First-principles data

ordered Al1.5Ga0.5O3 (R-3), R-3 order with 50% unlike pairs; PBEsol; energy relative to the R3 order 3.244 meV/atom